1. Re2SSe3 [No. 2]: PET-MAD-S 1.6+D3(BJ) (machine-learned potential) bulk modulus 45 GPa